formula, system, theory, result
prereaction complex for gas-phase formation of Hf(OH)3I and HI from Hf(OH)2I2 and H2O by protonolysis, singlet spin state, ωB97X-D3(BJ), distance between the Hf and I atoms whose bond is broken in the reaction 2.76 Å; Mayer bond order of the Hf–I bond broken in the reaction 0.89; distance between the H and O atoms whose bond is broken in the reaction 0.97 Å; Mayer bond order of the H–O bond broken in the reaction 0.94; Hf-O internuclear distance for the bond formed in going from reactants to products 2.35 Å; bond order (Mayer) of the Hf–O bond formed on going from reactants to products 0.34
pre-reaction complex of the gas-phase ligand exchange Hf(CH3)I3 + Al(CH3)3 → Hf(CH3)2I2 + Al(CH3)2I, singlet spin state, ωB97X-D3(BJ), distance between the Hf and I atoms whose bond is broken in the reaction 2.69 Å; Mayer bond order of the Hf–I bond broken in the reaction 1.26; distance between the Al and C atoms whose bond is broken in the reaction 2.04 Å; Mayer bond order of the Al–C bond broken in the reaction 0.71; Hf-C internuclear distance for the bond formed in going from reactants to products 2.53 Å; bond order (Mayer) of the Hf–C bond formed on going from reactants to products 0.48
the reactant complex of the gas-phase protolysis HfI4 + (CH3)3CNH2 → Hf((CH3)3CNH)I3 + HI, singlet, ωB97X-D3(BJ), distance between the Hf and I atoms whose bond is broken in the reaction 2.73 Å; Mayer bond order of the Hf–I bond broken in the reaction 1.06; distance between the H and N atoms whose bond is broken in the reaction 1.02 Å; Mayer bond order of the H–N bond broken in the reaction 0.94; Hf-N internuclear distance for the bond formed in going from reactants to products 2.39 Å; bond order (Mayer) of the Hf–N bond formed on going from reactants to products 0.42